DFT results

| crystal | space group | theory | result |
|---|---|---|---|
| Al₄PdNiCo₂ | R3̄m, rhombohedral | DFT-r2SCAN | Co 3d orbital occupancy per atom 8.0; occupied Co 3d band centre relative to EF -2.25 eV; Ni 3d orbital occupancy per atom 8.9; occupied Ni 3d band centre relative to EF -2.64 eV; Pd 4d orbital occupancy per atom 9.3; occupied Pd 4d band centre relative to EF -4.75 eV |
| Mg₄TeSe₂S | P4̄m2, tetragonal | r2SCAN+rVV10 | Te 5s orbital occupancy per atom 1.8; occupied Te 5s band centre relative to the VBM -10.01 eV; Te 5p orbital occupancy per atom 5.4; occupied Te 5p band centre relative to the VBM -1.47 eV; Se 4p orbital occupancy per atom 5.4; occupied Se 4p band centre relative to the VBM -2.14 eV |
| SbAs₂P | P4mm, tetragonal | DFT-r2SCAN | Sb 5s orbital occupancy per atom 1.8; occupied Sb 5s band centre relative to EF -9.22 eV; Sb 5p orbital occupancy per atom 2.8; occupied Sb 5p band centre relative to EF -4.25 eV; As 4s orbital occupancy per atom 1.8; occupied As 4s band centre relative to EF -10.84 eV |
| SmNi2Sb2 | P4/nmm | DFT-r2SCAN | Sm 5d orbital occupancy per atom 2.3; occupied Sm 5d band centre relative to EF -2.71 eV; Ni 3d orbital occupancy per atom 9.0; occupied Ni 3d band centre relative to EF -2.03 eV; Sb 5s orbital occupancy per atom 1.6; occupied Sb 5s band centre relative to EF -10.25 eV |
| BiTl₃Br₆ | P2₁/c, monoclinic | r2SCAN+rVV10 | Br 4p orbital occupancy per atom 5.4; occupied Br 4p band centre relative to the VBM -2.02 eV |
| In₂Zr₆C | P4/mmm, tetragonal | DFT-r2SCAN | C 2p orbital occupancy per atom 3.3; occupied C 2p band centre relative to EF -3.55 eV |
| BiGaMg₁₄ | Amm2, orthorhombic | DFT-r2SCAN | Ga 4s orbital occupancy per atom 1.8; occupied Ga 4s band centre relative to EF -5.81 eV; Ga 4p orbital occupancy per atom 3.1; occupied Ga 4p band centre relative to EF -2.78 eV; Bi 6s orbital occupancy per atom 1.9; occupied Bi 6s band centre relative to EF -11.45 eV |
| NbHfAs | Pnma, orthorhombic | DFT-r2SCAN | As 4p orbital occupancy per atom 3.6; occupied As 4p band centre relative to EF -4.91 eV |
| C34H20F4O2 | P-1 | r2SCAN+rVV10 | C 2p orbital occupancy per atom 2.5; occupied C 2p band centre relative to the VBM -6.37 eV; H 1s orbital occupancy per atom 0.6; occupied H 1s band centre relative to the VBM -7.52 eV; O 2p orbital occupancy per atom 3.9; occupied O 2p band centre relative to the VBM -6.75 eV |
| Rh₂Zr₆N | C2/m, monoclinic | DFT-r2SCAN | Zr 4d orbital occupancy per atom 2.9; occupied Zr 4d band centre relative to EF -1.92 eV; Rh 4d orbital occupancy per atom 8.2; occupied Rh 4d band centre relative to EF -3.16 eV; N 2p orbital occupancy per atom 4.1; occupied N 2p band centre relative to EF -4.85 eV |
| Ru₁₀Nb₃Sc₃B₄ | Amm2, orthorhombic | DFT-r2SCAN | Sc 3d orbital occupancy per atom 1.7; occupied Sc 3d band centre relative to EF -2.04 eV; Nb 4d orbital occupancy per atom 4.0; occupied Nb 4d band centre relative to EF -2.84 eV; Ru 4d orbital occupancy per atom 7.3; occupied Ru 4d band centre relative to EF -2.58 eV |
| Hf2Ir3Pt3 | Pmmm | DFT-r2SCAN | Hf 5d orbital occupancy per atom 3.0; occupied Hf 5d band centre relative to EF -3.73 eV; Ir 5d orbital occupancy per atom 8.0; occupied Ir 5d band centre relative to EF -3.10 eV; Pt 5d orbital occupancy per atom 8.8; occupied Pt 5d band centre relative to EF -4.10 eV |